Computed values

formula	space group	case	functional	remark	result
Nb5Al3	-	(101)-oriented slab, about 11 Å thick, with Ta for the outermost Nb	SCAN+rVV10	-	WF 4.46 eV
Na4AgI5	#166	-	r²SCAN	-	reciprocal of the direction-averaged inverse hole effective mass 1.129 mₑ
Ba2V3O9	#4	Se-on-O substitution (Se_O) (site 9 of 9), 1 in 18	SCAN	-	cell spin magnetic moment 2 μB; maximum atom-resolved spin moment 0.984 μB
CoIn8	P31m	Mg substituting for In (next to 9 In), 1 in 24	r²SCAN+rVV10+SOC	-	average DOS within approximately ±0.4 eV of the Fermi level 0.489 states/eV per atom
Mg6RhAg2	#164	-	PBEsol	-	cell volume per atom 18.1 Å³/atom
Pb2Cd2S3Te	Pm	Sb substituting for Pb (4-fold site), 1 in 8	r²SCAN	-	lattice parameter a 7.230 angstrom; lattice parameter b 4.276 angstrom; c-axis lattice parameter 7.777 angstrom; average distance from the impurity site to the 4 nearest atoms 2.728 angstrom; ΔV_atom/V_atom -1.072 %
(100) NaO2Cl surface	#15	8.7 Å film	HSE06	-	ionization potential (IP) 6.13 eV
PdNi2Ge4	#166	neutral Ge-site vacancy (V_Ge) (6-fold site), 28-atom cell	HISS	-	average DOS within approximately ±0.4 eV of the Fermi level 0.271 states/eV per atom
Ba2Au7Sn	#115	Zn-on-Sn substitution (Zn_Sn), 1 in 4	r²SCAN+SOC	-	average DOS within approximately ±0.4 eV of the Fermi level 0.343 states/eV per atom
ordered Mg0.375Cd0.625Te	#6	-	HSE06	-	calculated maximum bandgap in the neighbourhood of the Fermi energy 2.019 eV; calculated occupied-unoccupied gap 2.019 eV
YScAgCu	#99	Li-on-Cu substitution (Li_Cu), 1 in 8	BEEF-vdW	-	substitution energy E_sub 0.76 eV
Ba4Mg3Ag	#123	-	PBEsol	without LO-TO splitting	ω_max(Γ) 160 cm⁻¹
In4NAs2Sb	#160	neutral antisite N on the As sublattice (N_As) (site 1 of 2), 32-atom cell, from the pure elements	PBEsol	-	energy of formation 1.22 eV
(110) W2MoCo3 surface	#25	6.4 Å film	HSE06	doubtful: it includes the strain energy of another functional's geometry	surface energy γ 2.79 J m⁻²
GaAlAsSb	Pmc21	(010) surface, 7.2 Å film	HSE12s	-	calculated electronic band gap 1.07 eV
TiAl3	P63/mmc	neutral He interstitial, 48-atom cell, Al-rich	LDA	doubtful: it includes the strain energy of another functional's geometry	energy of formation 2.75 eV